Calculated properties

Compound & Theory & Remark & Forward reaction barrier relative to the local minimum directly before the TS [eV] & Reverse reaction barrier, E$_{b}$,rev, from the minimum reached by downhill relaxation from the TS to the product side [eV] \\
\hline
Mo(CH$_{3}$)Cl* dissociation to Mo(CH$_{3}$)* + Cl* at the (321) surface of molybdenum & non-spin-polarized r²SCAN+rVV10//rev-vdW-DF2 & the same calculation in rev-vdW-DF2 missed its lab check; these minima needn't be the lowest & 0.057 & 0.060 \\